Computed values

N adatom on clean Al(111), coverage of 0.91 nm⁻² by r²SCAN+rVV10 (remark: this method missed its lab check) → adsorption energy E_ads (negative = exothermic) -6.30 eV, E_ads (vs. ½ N2) -1.50 eV
TiN(100) (clean surface), reaction MoO2Cl2 → MoO2Cl* + Cl* at a full inhibitor layer of benzenethiol (bound by PhSH → C6H5S* + ½ H2; 2.8 per nm²), A = 1.78 nm², P = 10 Pa by transition-state theory on r²SCAN+rVV10 (remark: not checked against measurements; from a constrained structure, not a true saddle; the inhibitors move aside, over an unknown barrier; with estimated vibrations) → log10 kr (reverse reaction, kr in s⁻¹) at 400 °C 11.1, log10 of the forward turnover frequency in s⁻¹ at 400 °C, neglecting the reverse reaction 4.2
lutetium-doped wurtzite GaN (33.3% of cation sites), (0001) film, 0% biaxial strain, one Ga32Lu16N48 SQS by r²SCAN+rVV10 (remark: the same calculation in HSE06 missed its lab check) → theoretical band gap (counting any defect levels) 2.42 eV
clean Si(001)-(2×1), reaction AsH3(g) → AsH2* + H* (dissociative adsorption; AsH2 goes to the Si atom and H to the Sn atom) at the two atoms of one dimer (bare Si and bare Sn), surface supercell of 2.36 nm² by transition-state theory on RPBE//r²SCAN+rVV10 (remark: r2SCAN+rVV10 missed its lab check on barriers; a lower path may exist) → log10 of the surface reaction rate constant in s⁻¹, starting from the adsorbed state, at 800 °C 8.8, log10 of the surface reaction rate constant in s⁻¹, starting from the adsorbed state, at 1000 °C 9.4
the reaction N(CH3)2* → CH3NCH2* + H* on Al-terminated Al3Ta(110) by rev-vdW-DF2 → dTS(C-H), breaking bond 1.99 Å, magnitude of the imaginary frequency at the transition state in the rigid-slab approximation 177 1/cm, net adsorbate charge at the transition state from Bader analysis -0.89 e, zero-point energy contribution to the forward activation barrier -0.16 eV
low-density non-crystalline InGaZnO4 (mass density 4.75 g/cm³), O atom (bonded to 2 In and 1 Ga at 1.81 to 2.12 Å), no defects, quench #8 by HSE06 on r²SCAN geometries (remark: such values missed their lab check; a learned potential made the glass) → NQCC C_Q for ¹⁷O 4.95 MHz
β-Si3N4 in P63/m, O on N's site next to a vacancy of N, charge 0, on the N site with 3 Si at 1.73 Å and the N site with 3 Si at 1.73 to 1.74 Å by r2SCAN (remark: the vacancy's electrons may be shared out unevenly) → QTAIM charge of a single Si atom 1.3 Å away from the defect centre 1.71 e, QTAIM charge of a single Si atom 1.9 Å away from the defect centre 2.26 e, N Bader charge averaged over 2 atoms located 2.4 Å from the center of the defect -2.28 e, Si Bader charge averaged over 2 atoms located 2.6 Å from the center of the defect 3.12 e, N Bader charge averaged over 2 atoms located 3.2 Å from the center of the defect -2.30 e, QTAIM charge of a single Si atom 3.3 Å away from the defect centre 2.14 e
gas-phase dissociative electron attachment e⁻ + AcOEt → CH3CHOC(O)CH3 + H⁻, parent molecule: ethyl acetate by ωB97M-V//ωB97X-D3(BJ) (remark: not checked against measurements) → thermodynamic threshold energy at 0 K 3.34 eV
zinc-blende gallium monophosphide, O_P, q = -1, n_def = 1 × 10²⁰ cm⁻³, no scattering by free carriers by HSE06 (partly with r²SCAN force constants) + T-matrix and Boltzmann transport (remark: the same calculation in r2SCAN missed its lab check on dopants that give free carriers; from a small supercell, whose images affect the defect strongly) → ⟨τph-def⁻¹⟩ at 0.5 THz (mass difference only) 0.00040 ns⁻¹, ⟨τph-def⁻¹⟩ at 1 THz (mass difference only) 0.0067 ns⁻¹, ⟨τph-def⁻¹⟩ at 1.5 THz (mass difference only) 0.038 ns⁻¹, ⟨τph-def⁻¹⟩ at 2 THz (mass difference only) 0.14 ns⁻¹, ⟨τph-def⁻¹⟩ at 3 THz (mass difference only) 1.4 ns⁻¹
aqueous conversion of [MoOF3(OH)2]²⁻ (octahedral, doublet) to [MoO2F3]²⁻ (trigonal bipyramidal, doublet), atom balance closed with H2O(liq) by ωB97M-V/SMD//B3LYP-D4 with no outer waters (remark: not checked against measurements) → standard Gibbs energy difference (products − reactants) at 25 °C 17.4 kJ mol⁻¹
an isolated pair of neutral Ag and Cd atoms, lowest electronic state found, head-on collision, by centre-of-mass energy by scalar-relativistic MP2 (remark: not checked against measurements; less sure, as one determinant describes the pair poorly) → r_min(E = 100 eV) 1.225 Å
gas-phase reaction HCl + cyclo[OSiH2OSiH2OSiH2] → HOSiH2OSiH2OSiH2Cl, second reactant: a molecular model of a siloxane ring of three Si; surface modeled: silica by ωB97X-D3(BJ) → H···Cl distance for the cleaved bond in the product 2.55 Å, Mayer bond order of the broken H-Cl bond in the product 0.04, new H–O bond length in the product 0.96 Å, MBO(H–O) for the new bond in the product 0.93, new Si–Cl bond length in the product 2.07 Å, MBO(Si–Cl) for the new bond in the product 1.07
wolfram in No. 229, sheared along [11-1] on (112), cell otherwise free to relax by r2SCAN (remark: past the first instability in r2SCAN) → Cauchy shear stress τ under 31.5% shear deformation 27.2 GPa, Cauchy shear stress τ under 35% shear deformation 28.2 GPa, Cauchy shear stress τ under 38.5% shear deformation 28.3 GPa, Cauchy shear stress τ under 42% shear deformation 27.6 GPa
non-crystalline HfO2 with 6.7 surface OH groups per square nanometer, reaction OH* + Hhfac → hfac* + H2O (Hhfac = hexafluoroacetylacetone (enol)), supercell area of 1.19 nm² by r²SCAN+rVV10 (remark: this method missed its lab check on barriers; one patch of a glass that a learned potential made) → saddle-point energy relative to the isolated reactants -1.49 eV, greatest barrier out of a local minimum on the reaction path 0.13 eV
third transition state in the aqueous cleavage of the Si-N bond of Si(CH3)2(NH2)-NHSiH3 (a cluster model of SiCN) by HF with H3O⁺, 3 further explicit waters, etchant at 1 mol/L, its parts already together, associative path; at this point: Si-N breaks by B3LYP-D4/C-PCM → d(Si–N) for the bond to the leaving group 2.549 Å, magnitude of the imaginary vibrational frequency 73 1/cm
elemental tantalum in No. 229, [-1-11] shear on (112) at fixed hydrostatic p = 8 GPa, other σij relaxed, σ and ε taken with respect to the unsheared state at p by r2SCAN (remark: past the first instability in r2SCAN) → separation of the neighboring tantalum atoms pulled apart most when sheared to 17.5% strain 3.557 Å, separation of the neighboring tantalum atoms pulled apart most when sheared to 19.5% strain 3.592 Å, separation of the neighboring tantalum atoms pulled apart most when sheared to 21% strain 3.620 Å, separation of the neighboring tantalum atoms pulled apart most when sheared to 22.8% strain 3.652 Å, separation of the neighboring tantalum atoms pulled apart most when sheared to 24.5% strain 3.685 Å
cleavage of the Ga–O bond by H2O2 (O–O bond retained) in water for the Ga(OH)F(H2O)-OGa(OH)2(H2O) cluster model of Ga2O3, 3 additional explicit waters, etchant concentration 1 mol L⁻¹, via initial coordination of the entering ligand to the metal, not the lowest route located by ωB97M-V/SMD//B3LYP-D4 (remark: this method missed its lab check; the metal has fewer neighbors than in many solids, so may react far more easily than its film; the metal may hold too few waters; ωB97M-V's barriers on metals are below measured ones; forms with a further bridge, which can be much lower, were left out) → effective activation Gibbs energy at 25 °C (maximum rise above the lowest preceding minimum, reactants included) 49.9 kJ mol⁻¹
amorphous 5:1:6 indium-gallium-zinc oxide, O atom (bonded to 2 In and 2 Zn; 3.37 Å from the defect) at an O vacancy (charge 0; the missing O was bonded to 1 In and 3 Zn; nearest metals In at 1.5 Å, Zn at 1.8 Å, Zn at 1.9 Å, Zn at 2.6 Å and Zn at 3.0 Å) by r2SCAN (remark: such values missed their lab check; a learned potential made the glass) → NQCC C_Q for ¹⁷O 2.71 MHz, quadrupolar asymmetry 0.69
gadolinium- and scandium-doped Pca2_1 HfO2 with the two dopants on 6.25% and 6.25% of the cation sites respectively and 3.12% of the O sites vacant for charge compensation, fully relaxed, single Hf28Gd2Sc2O62 SQS by PBEsol (remark: not checked against measurements) → bulk modulus K (VRH) 209 GPa, Hill-averaged shear modulus 96 GPa
the gas-phase dissociative ionization e⁻ + InF2 → InF + F⁺ + 2 e⁻ by CCSD(T)//ωB97X-D3(BJ) (remark: not checked against measurements) → thermodynamic threshold energy at 0 K 19.83 eV
hydrogen-covered GaN(0001), reaction InCH3(g) + H* → InH(CH3)* (insertion in a surface bond) at a surface Ga atom, three out of four top-layer atoms carry H, 1.05 nm² simulation cell by r²SCAN+rVV10 → ZPE shift of the forward reaction barrier, from the adsorbed state -0.04 eV, zero-point vibrational energy (ZPVE) correction to the TS energy, relative to the separated reactants 0.04 eV, ZPE contribution to the adsorption energy of the precursor state before reaction 0.08 eV
stepped silicon (001)-(2×1) surface, rebonded SB edge structure, all other surface sites capped by H, reaction GeCl2(g) → GeCl2* (addition to dangling bonds; the Ge atom bridges the two sites) at two neighbouring rebonded atoms at a step's foot (bare Si and bare Si), surface supercell of 4.73 nm² by HSE06-D3(BJ)//r²SCAN+rVV10 (remark: not checked against measurements; one of the step's bonds has already formed) → adsorption energy before reaction (negative if bound) -2.77 eV
gallium zinc oxide (amorphous, 2 Ga per 1 Zn), O atom (bonded to 3 Ga; 3.00 Å from the defect) at interstitial H (charge +1; as a hydroxyl; nearest metals Ga at 2.4 Å, Zn at 2.5 Å, Ga at 2.7 Å, Ga at 2.8 Å and Zn at 2.8 Å) by r2SCAN (remark: not checked against measurements; a learned potential made the glass; without the cell's charged background, about 0.2 eV higher per unit of positive charge; with the core hole its sign may differ) → O 1s binding energy shift in the initial-state approximation, relative to the O mean in the pristine film 0.63 eV, initial-state contribution to the O 1s binding energy shift, referenced to the same atom with no defect present 0.06 eV
gas-phase reaction BH2OC(CF3)(CHC(CF3)(O)) → BOC(CF3)(CHC(CF3)(O)) + H2 by r²SCAN+rVV10//PBE0-D3(BJ) (remark: not checked against measurements) → ΔrH(298 K) 188.7 kJ mol⁻¹